First-principles data

| formula | symmetry | case | theory | remark | result |
|---|---|---|---|---|---|
| Au3Cu | Pm-3m | Cr substituting for Au, 1 in 24 | DFT-HSE06 | - | density of states within about 0.4 eV of the Fermi level 0.235 states/eV per atom; spin polarisation near the Fermi level -3.52 %; net spin moment of the cell 4.217 μB; largest spin moment on one atom 4.043 μB |
| ThCr2Si2-type LaCo2Si2 | I4/mmm | neutral Si-site vacancy, 25-atom cell | DFT-PBEsol | - | density of states within about 0.4 eV of the Fermi level 0.774 states/eV per atom |
| Sn3SbBi3 | P-1 | neutral Bi-site vacancy (next to 2 Bi, 1 Sb and 3 Sn), 28-atom cell | optB88-vdW | - | density of states within about 0.4 eV of the Fermi level 0.563 states/eV per atom |
| Ca3Ru4Ge4 | I-43m | Ge-site Ga, 1 in 12 | r2SCAN+SOC | - | density of states within about 0.4 eV of the Fermi level 0.507 states/eV per atom |
| PtPd2Ni4 | R3m | Cu substituting for Ni (next to 6 Ni, 3 Pd and 3 Pt), 25% Cu | TM | - | density of states within about 0.4 eV of the Fermi level 1.083 states/eV per atom; spin polarisation near the Fermi level -58.55 %; net spin moment of the cell 2.897 μB; largest spin moment on one atom 0.858 μB |
| GaMg3 | Pm-3m | - | AM05 | - | density of states within about 0.4 eV of the Fermi level 0.415 states/eV per atom |
| TiNi5Si | P4/mmm | neutral Ni vacancy (11-fold site), 28-atom cell | DFT-r2SCAN | - | density of states within about 0.4 eV of the Fermi level 0.356 states/eV per atom |
| NbMoPt14 | P4/mmm | - | DFT-HSE06 | - | density of states within about 0.4 eV of the Fermi level 0.634 states/eV per atom |
| CaPt7Bi2P2 | I4/mmm | neutral Ca-on-Bi antisite, 24-atom cell | r2SCAN+SOC | - | density of states within about 0.4 eV of the Fermi level 0.346 states/eV per atom |
| PdNi2Si2 | P4/mbm | - | DFT-HSE06 | - | density of states within about 0.4 eV of the Fermi level 0.111 states/eV per atom; shear modulus (Hill average) 79.01 GPa; Young's modulus (Hill average) 209.7 GPa; elastic constant C11 340.3 GPa; elastic constant C12 146.6 GPa; elastic constant C13 155.7 GPa |
| Ni2AuSn4 | R-3m | Ni-site Ag, 1 in 8 | WC | - | density of states within about 0.4 eV of the Fermi level 0.395 states/eV per atom |
| VBr2I | Cmcm | Br-site Cl, 1 in 16 | r2SCAN+D3(BJ)-ATM | doubtful: the cells may differ in a second way, such as a distortion that only some of them made, so their differences needn't come from the stated change | density of states within about 0.4 eV of the Fermi level 0.337 states/eV per atom; spin polarisation near the Fermi level 99.26 % |
| Ru7CuAl6 | P4/mmm | Al-site Ge (site 2 of 3), 16.7% Ge | DFT-r2SCAN | - | density of states within about 0.4 eV of the Fermi level 0.788 states/eV per atom |
| CrRhNi6 | P-6m2 | - | DFT-r2SCAN | - | density of states within about 0.4 eV of the Fermi level 1.193 states/eV per atom; spin polarisation near the Fermi level -17.31 %; largest spin moment on one atom 2.863 μB |
| AgCu7 | Cmmm | Ag-site In, 1 in 4 | r2SCAN+D3(BJ)-ATM | - | density of states within about 0.4 eV of the Fermi level 0.287 states/eV per atom |
| MgAgSe2O6 | C2/m | neutral interstitial O, 30-atom cell | mBEEF | - | density of states within about 0.4 eV of the Fermi level 0.199 states/eV per atom |
| Mn3N2 | P4/mmm | Zn substituting for Mn (5-fold site), 1 in 24 | DFT-PBEsol | - | density of states within about 0.4 eV of the Fermi level 0.615 states/eV per atom; spin polarisation near the Fermi level 3.86 %; net spin moment of the cell 2.812 μB; largest spin moment on one atom 2.661 μB |
| A15 Mo3Ir | - | Ir-site Pb, 25% Pb | HSEsol | - | density of states within about 0.4 eV of the Fermi level 0.679 states/eV per atom |
| Nb3W3Mo2 | Immm | - | DFT-r2SCAN | - | density of states within about 0.4 eV of the Fermi level 0.500 states/eV per atom |
| Ba2La6Te3S5 | Imm2 | - | DFT-r2SCAN | - | density of states within about 0.4 eV of the Fermi level 0.491 states/eV per atom |
| La5AgPb3 | P63/mcm | - | r2SCAN+SOC | - | density of states within about 0.4 eV of the Fermi level 0.935 states/eV per atom |
| MoZr2N3 | P21/m | - | DFT-PBEsol | - | density of states within about 0.4 eV of the Fermi level 0.389 states/eV per atom; shear modulus (Hill average) 144.5 GPa; Young's modulus (Hill average) 371.3 GPa; highest zone-centre vibration of the computed cell 586.2 cm⁻¹; Poisson's ratio (Hill average) 0.285; longitudinal speed of sound in a polycrystal 7.754 km/s |
| Co2AgAl2 | R3m | neutral Co-site vacancy (next to 6 Al and 6 Co), 35-atom cell | DFT-r2SCAN | - | density of states within about 0.4 eV of the Fermi level 0.533 states/eV per atom; spin polarisation near the Fermi level -35.84 %; net spin moment of the cell 16.66 μB; largest spin moment on one atom 1.669 μB |
| TaIrGe | P-43m | - | DFT-HSE06 | doubtful: the average over energy may be far from the value at the Fermi level itself, and can even change the other way | density of states within about 0.4 eV of the Fermi level 0.311 states/eV per atom |